Crystal	Space group	Case	observed	Theory	Remark	Result
Sn2Mn2Y	I4/mmm, No. 139	-	-	WC	not the ground state; doubtful: it includes the strain energy of another functional's geometry	formation energy from the elements -0.11 eV per atom
CaSbTe2F	P4/nmm, No. 129	lattice parameters set to CaSbSe2F values	-	HSEsol	-	calculated energy band gap 0.00 eV
LuLaCl2Br4	C2, No. 5	-	-	SevenNet-l3i5+D3(BJ) (machine-learned potential)	-	bulk modulus B 10 GPa
C3H5AuClN	P2_1/m, No. 11	-	-	DFT (LDA)	doubtful: it includes the strain energy of another functional's geometry	formation energy from the elements -0.10 eV per atom
Mg3Hg4Se2Te5	R3m	at 2 GPa	-	DFT-r2SCAN	-	atomic volume 31.2 Å³/atom
Ta2BaAs2O11	R-3m, No. 166	+3% shear, axes [1-100] and [11-20]	-	SevenNet-l3i5 (machine-learned potential)	-	strain energy 2.289 meV per atom; shear component of the stress tensor 1.504 GPa
In4RhIr	P4/mmm, No. 123	-	-	DFT-HSE06	-	density of states N(E) averaged over approximately E_F ± 0.2 eV 0.413 states/eV per atom
Ga3Se2S	P3m1	+1.5% biaxial strain in the (0001) plane, other dimensions held	-	PBEsol+D3(BJ)	-	electron effective mass m* 0.12 m_0
SnCdPb6Se8	P2/m, No. 10	uniaxially strained by -0.5% along [100]	-	DFT-r2SCAN	-	strain energy 0.140 meV per atom; uniaxial tensile stress (negative in compression) -0.277 GPa
AlGaCuNi	F-43m, No. 216	-	-	DFT-HSE06	-	atomic volume 12.5 Å³/atom
In2ZnO4	Cmcm, No. 63	-	-	SevenNet-0 (machine-learned potential)	-	formation energy from the elements -1.42 eV per atom
Au5Ta3	P4/mmm, No. 123	-	-	DFT-r2SCAN	-	calculated energy band gap 0.00 eV
CuMg2	P-3m1, No. 164	-	CuMg2 (Fddd): formation enthalpy -28.8 kJ/mol (298 K)	DFT-PBEsol	-	formation energy from the elements 0.12 eV per atom
AsFBr2	Cm, No. 8	-	-	r2SCAN+D3(BJ)	-	atomic volume 28.6 Å³/atom
C14H14Cl2N2O4Pt	C2/c, No. 15	at 1.5 gigapascals	-	r2SCAN+D3(BJ)	-	electron effective mass m* 3.19 m_0
Ag2GeS3	Cc, No. 9	-3% equibiaxial strain in (001)	-	DFT-r2SCAN	-	harmonic average of the effective mass of holes over crystal directions 0.415 m_0; strain energy 10.62 meV per atom; average in-plane stress (σ_xx + σ_yy)/2 (tensile > 0) -2.422 GPa